{"compound": "adsorbate-free W(100)", "system": "one impact of a neutral 25 eV He atom, projectile launched perpendicular to the surface, aimed to miss top-layer tungsten by 1.18 Å and tungsten 1.5 Å deep by 1.37 Å, 0 K substrate, depths taken from the highest host atom, negative above it", "method": "r²SCAN molecular dynamics", "remark": "one trajectory, not a mean", "depth of the incident particle at 0.4 fs [Å]": -3.27, "depth of the incident particle at 2.2 fs [Å]": -2.62, "depth of the incident particle at 4.1 fs [Å]": -1.97, "depth of the incident particle at 6 fs [Å]": -1.32, "depth of the incident particle at 8 fs [Å]": -0.68, "depth of the incident particle at 10.1 fs [Å]": -0.06}